{"compound": "V5Ta9Ti4Ge6C12", "space_group": "P3m1, trigonal", "method": "DFT-r2SCAN", "B0 [GPa]": 224}